The reaction Si-N + HF → Si-F + H-N of one molecule with one Si-N bond in hydrogenated amorphous silicon carbonitride (SiCN:H) with 39% H (modelled as Si36N22C28H54) (at one 1.73 Å bond picked as typical, with the attacked Si bonded to 1 H and 3 N, and the leaving N to 3 Si at angles of 100° and 131° to the bond) was studied in rev-vdW-DF2 on r2SCAN+rVV10 geometries (remark: the same calculation in r2SCAN+rVV10 missed its lab check on reaction energies; the glass is a bond-switching model; the attacked bond doesn't fully break), where its reaction energy relative to the gas-phase molecule and the pristine glass (negative = exothermic) equals -0.10 eV.
Within optB88-vdW//rev-vdW-DF2, the reaction Ru(cyclo[C(CH(CH3)2)CHCHC(CH2)CHCH])* → Ru* + cyclo[C(CH(CH3)2)CHCHC(CH2)CHCH]* on Ru(0001) (remark: this method puts whole depositions too far uphill) is found to have a ΔE_r (each adsorbed species calculated separately) of -0.39 eV.
Within optB88-vdW//rev-vdW-DF2, decomposition of adsorbed COH to adsorbed OH and adsorbed atomic carbon on the Mo(110) surface (remark: not checked against measurements) is found to have a ΔE_r (each adsorbed species calculated separately) of -1.47 eV.
The reaction O-H* + Hf(NMe2)4 → O-Hf(NMe2)3* + HNMe2 (Hf(NMe2)4 = tetrakis(dimethylamido)hafnium) at a full inhibitor layer of acetic acid (bound by AcOH + OH* → C2H3O2* + H2O; 3.9 per nm²), less one molecule per cell, on amorphous Ta2O5 with 4.7 OH per 100 Å² of surface (supercell area of 1.27 nm²) was studied in HSE06-D3(BJ)//r2SCAN+rVV10 (remark: not checked against measurements; one patch of a glass that a learned potential made; the slab has a lower form), where its reaction energy with the products still adsorbed, referenced to the separated reactants equals -2.29 eV.